Computed values

transition-state theory on rev-vdW-DF2//r2SCAN+rVV10 run on β-Si3N4(0001) with 6.0 OH and 6.0 NH per nm², etch step (*N)2(*NH)Si(OH) + H2O(g) → (*N)(*NH)Si(OH)2 + *NH (H2O breaking the Si-N back bond (to *N)), 1.50 nm² cell (remark: r2SCAN+rVV10 missed its lab check on barriers; the surface is metastable, as it has a lower form) finished: decadic logarithm of the barrier-crossing frequency per vacant site in s⁻¹ from the gas at 1 Torr and 25 °C = -20.8, decadic logarithm of the barrier-crossing frequency per vacant site in s⁻¹ from the gas at 1 Torr and 250 °C = -11.2, decadic logarithm of the barrier-crossing frequency per vacant site in s⁻¹ from the gas at 1 Torr and 600 °C = -6.0, log10 k (k in s⁻¹, reaction from the adsorbed state, 25 °C) = -18.9, log10 k (k in s⁻¹, reaction from the adsorbed state, 250 °C) = -5.6, log10 k (k in s⁻¹, reaction from the adsorbed state, 600 °C) = 1.5
transition-state theory on HSE06-D3(BJ)//r2SCAN+rVV10 run on amorphous SiO2 with 4.1 F per nm², etch step (*O)2SiF2 + CF3(g) → (*O)SiF2(CF3) + *O• (CF3• breaking the Si-O back bond, from the Si side), at a site with one Si that starts bonded to F at 1.56, F at 1.58, O at 1.60 and O at 1.61 Å, whose 1.61 Å bond breaks, 1.45 nm² cell (remark: this method missed its lab check on barriers; a lower path may exist; one patch of a glass that a learned potential made; one site of one small amorphous model; semilocal DFT tends to lower or remove radicals' barriers; the surface is metastable, as it has a lower form) finished: decadic logarithm of the barrier-crossing frequency per vacant site in s⁻¹ from the gas at 1 Torr and 25 °C = -45.0, decadic logarithm of the barrier-crossing frequency per vacant site in s⁻¹ from the gas at 1 Torr and 250 °C = -24.9, decadic logarithm of the barrier-crossing frequency per vacant site in s⁻¹ from the gas at 1 Torr and 600 °C = -14.1, log10 k (k in s⁻¹, reaction from the adsorbed state, 25 °C) = -35.2
transition-state theory on r2SCAN+rVV10 run on (0001)-oriented 4H-SiC whose topmost Si atoms each carry one OH, etch step (*C)3Si(OH) + HCl(g) → (*C)3SiCl + H2O(g) (HCl replacing OH), in-plane cell area of 0.98 nm² (remark: this method missed its lab check on barriers; on the hexagonally stacked one of this polytype's two terraces; the saddle may be that of another motion) finished: decadic logarithm of the barrier-crossing frequency per vacant site in s⁻¹ from the gas at 1 Torr and 25 °C = -38.1, decadic logarithm of the barrier-crossing frequency per vacant site in s⁻¹ from the gas at 1 Torr and 250 °C = -20.5, decadic logarithm of the barrier-crossing frequency per vacant site in s⁻¹ from the gas at 1 Torr and 600 °C = -11.1, log10 k (k in s⁻¹, reaction from the adsorbed state, 25 °C) = -33.5, log10 k (k in s⁻¹, reaction from the adsorbed state, 250 °C) = -13.8, log10 k (k in s⁻¹, reaction from the adsorbed state, 600 °C) = -3.3
transition-state theory on r2SCAN+rVV10 run on GaAs(110) surface without adsorbates, reaction SiH4(g) → SiH3* + H* (dissociative adsorption; SiH3 goes to the As atom and H to the Ga atom) at two top atoms that surface each other across a trough (bare Ga and bare As), surface supercell of 1.35 nm² (remark: this method missed its lab check on barriers) finished: log10 of the number of barrier crossings per second per free site from the gas at 1 Torr, 400 °C = 0.0, log10 of the number of barrier crossings per second per free site from the gas at 1 Torr, 550 °C = 0.4, log10 of the number of barrier crossings per second per free site from the gas at 1 Torr, 700 °C = 0.7, log10 of the surface reaction rate constant in s⁻¹, starting from the adsorbed state, at 400 °C = 7.0, log10 of the surface reaction rate constant in s⁻¹, starting from the adsorbed state, at 550 °C = 7.7, log10 of the surface reaction rate constant in s⁻¹, starting from the adsorbed state, at 700 °C = 8.2
transition-state theory on r2SCAN+rVV10 run on (001)-(2×1) surface of Si0.75Ge0.25 strained to silicon (−1.0%), hydrogen-terminated away from the reaction site, reaction SiHCl3(g) → SiHCl2* + Cl* (dissociative adsorption) at the two atoms of one dimer (bare Ge and bare Ge), surface supercell of 2.36 nm² (remark: this method missed its lab check on barriers; one random arrangement of the alloy) finished: log10 of the number of barrier crossings per second per free site from the gas at 1 Torr, 400 °C = 0.5, log10 of the number of barrier crossings per second per free site from the gas at 1 Torr, 600 °C = 0.6, log10 of the number of barrier crossings per second per free site from the gas at 1 Torr, 800 °C = 0.8, log10 of the number of barrier crossings per second per free site from the gas at 1 Torr, 1000 °C = 0.9, log10 of the surface reaction rate constant in s⁻¹, starting from the adsorbed state, at 400 °C = 8.8, log10 of the surface reaction rate constant in s⁻¹, starting from the adsorbed state, at 600 °C = 9.4
transition-state theory on ωB97M-V//r2SCAN+rVV10 with a CCSD(T) cluster correction run on Si(111):H with one H per top Si, etch step (*Si)GeHF2 + H2O(g) → *SiH + GeHF2(OH)(g) (H2O breaking the last Ge-Si back bond), cell area 1.15 nm² (remark: r2SCAN+rVV10 missed its lab check on barriers) finished: common logarithm of the reaction frequency per free site in s⁻¹ at 25 °C, gas supplied at 1 Torr = -28.8, common logarithm of the reaction frequency per free site in s⁻¹ at 250 °C, gas supplied at 1 Torr = -15.4, common logarithm of the reaction frequency per free site in s⁻¹ at 600 °C, gas supplied at 1 Torr = -8.1, log10 of the surface reaction rate constant in s⁻¹ at 25 °C, from the adsorbed state = -21.9, log10 of the surface reaction rate constant in s⁻¹ at 250 °C, from the adsorbed state = -7.2
transition-state theory on r2SCAN+rVV10 run on Si0.5Ge0.5(100) fully covered by OH–Si–Ge–H dimers, with the adsorbates on alternating sides of the row, etch step (*Ge)(*GeH)(*Si)Si(OH) + HF(g) → (*GeH)(*Si)SiF(OH) + *GeH (HF breaking the Si-Ge back bond), initial d(Si–O) = 1.66 Å, d(Si–Si) = 2.36 Å, d(Si–Ge) = 2.39 and 2.47 Å at the reacting Si, 2.39 Å bond cleaved, 1.22 nm² supercell (remark: this method missed its lab check on barriers; one random arrangement of the alloy) finished: decadic logarithm of the barrier-crossing frequency per vacant site in s⁻¹ from the gas at 1 Torr and 250 °C = -6.2, decadic logarithm of the barrier-crossing frequency per vacant site in s⁻¹ from the gas at 1 Torr and 600 °C = -2.6, log10 k (k in s⁻¹, reaction from the adsorbed state, 25 °C) = -14.0, log10 k (k in s⁻¹, reaction from the adsorbed state, 250 °C) = -2.6, log10 k (k in s⁻¹, reaction from the adsorbed state, 600 °C) = 3.5
transition-state theory on ωB97M-V//r2SCAN+rVV10 run on (010) surface of YF3, ligand transfer F* + Hhfac → hfac* + HF, which hands hfac to a top Y atom (originally bonded to 8 F), cell area 1.66 nm² (remark: r2SCAN+rVV10 missed its lab check on barriers; the products lie above the transition state) finished: common logarithm of the reaction frequency per free site in s⁻¹ at 250 °C, gas supplied at 1 Torr = 4.4, common logarithm of the reaction frequency per free site in s⁻¹ at 350 °C, gas supplied at 1 Torr = 3.7, log10 of the surface reaction rate constant in s⁻¹ at 150 °C, from the adsorbed state = 4.9, log10 of the surface reaction rate constant in s⁻¹ at 250 °C, from the adsorbed state = 6.5, log10 of the surface reaction rate constant in s⁻¹ at 350 °C, from the adsorbed state = 7.6
transition-state theory on ωB97M-V//r2SCAN+rVV10 run on clean (101) surface of anatase TiO2, etch step *Ti + *OH + HCl(g) → *Ti-Cl + H2O(g) (HCl turning OH into H2O; once the site has reacted with 1 HCl), cell area 1.16 nm² (remark: not checked against measurements; the barrier may be largely the molecule's release from another site; the products lie above the transition state) finished: common logarithm of the reaction frequency per free site in s⁻¹ at 25 °C, gas supplied at 1 Torr = 2.7, common logarithm of the reaction frequency per free site in s⁻¹ at 250 °C, gas supplied at 1 Torr = 2.6, common logarithm of the reaction frequency per free site in s⁻¹ at 600 °C, gas supplied at 1 Torr = 2.7, log10 of the surface reaction rate constant in s⁻¹ at 25 °C, from the adsorbed state = 2.7, log10 of the surface reaction rate constant in s⁻¹ at 250 °C, from the adsorbed state = 7.1, log10 of the surface reaction rate constant in s⁻¹ at 600 °C, from the adsorbed state = 9.5
transition-state theory on rev-vdW-DF2//r2SCAN+rVV10 run on β-ZrF4(100), ligand transfer F* + HI → I* + HF, which hands I to a top Zr atom (originally bonded to 6 F), 1.54 nm² cell (remark: r2SCAN+rVV10 missed its lab check on barriers; a lower path may exist; the products lie above the transition state) finished: common logarithm of the reaction frequency per free site in s⁻¹ at 150 °C, gas supplied at 1 Torr = -0.5, common logarithm of the reaction frequency per free site in s⁻¹ at 250 °C, gas supplied at 1 Torr = 0.0, common logarithm of the reaction frequency per free site in s⁻¹ at 350 °C, gas supplied at 1 Torr = 0.3, log10 of the surface reaction rate constant in s⁻¹ at 150 °C, from the adsorbed state = 5.4, log10 of the surface reaction rate constant in s⁻¹ at 250 °C, from the adsorbed state = 6.7, log10 of the surface reaction rate constant in s⁻¹ at 350 °C, from the adsorbed state = 7.6
transition-state theory on rev-vdW-DF2//r2SCAN+rVV10 run on clean Si(001)-2×1, with one As atom in the nearest like top site that isn't bonded to the site, reaction PH3(g) → PH2* + H* (dissociative adsorption) at the two atoms of one dimer (bare Si and bare Si), 2.36 nm² cell (remark: r2SCAN+rVV10 missed its lab check on barriers) finished: log10 of the number of barrier crossings per second per free site from the gas at 1 Torr, 600 °C = 4.5, log10 of the number of barrier crossings per second per free site from the gas at 1 Torr, 800 °C = 4.1, log10 of the number of barrier crossings per second per free site from the gas at 1 Torr, 1000 °C = 4.0
transition-state theory on rev-vdW-DF2//r2SCAN+rVV10 run on α-phase Al2O3(0001) surface after hydroxylation, with an areal density of bridging OH of 15.3 nm⁻², reaction O-AlMe2* + O3 → O-AlMe(CH2-OOOH)* (oxidant's insertion; following O-H* + AlMe3 → O-AlMe2* + CH4; the grafted Al is bonded to one O and one OH of the surface), surface supercell of 1.37 nm² (remark: not checked against measurements; a higher saddle may lie on the way; one determinant describes ozone poorly) finished: log10 of the number of barrier crossings per second per free site from the gas at 1 Torr, 200 °C = 1.5, log10 of the number of barrier crossings per second per free site from the gas at 1 Torr, 300 °C = 1.7, log10 of the number of barrier crossings per second per free site from the gas at 1 Torr, 400 °C = 1.9